[self-consistent HSE06 on r2SCAN+rVV10 geometries] Pt(111)/w-GaN(0001)/Pt(111) capacitor in short circuit, 8 cation planes thick, fcc Pt strained to fit the film, abrupt single-domain model (remark: the same calculation in HSE06 missed its lab check; in GaN, electron barriers came out too high and hole barriers too low; a hybrid is unreliable in the metal): electron barrier (interface that the polarization points away from) = 1.95 eV, electron barrier (interface that the polarization points toward) = 2.02 eV, hole barrier (interface that the polarization points away from) = 1.30 eV, hole barrier (interface that the polarization points toward) = 1.23 eV
[RPBE on r2SCAN+rVV10 geometries] Al(111)/w-Al0.67Sc0.33N(0001)/Al(111) capacitor in short circuit, 8 cation planes thick, ordered alloy with zigzag chains of the rarer cation, fcc Al strained to fit the film, abrupt single-domain model, with 1 N added for each outermost cation at its top interface, polarized away from the top interface (remark: the same calculation in HSE06 missed its lab check; an electrode reconstructed): electron barrier (interface that the polarization points away from) = 1.35 eV, electron barrier (interface that the polarization points toward) = 0.88 eV, hole barrier (interface that the polarization points away from) = 1.45 eV, hole barrier (interface that the polarization points toward) = 1.92 eV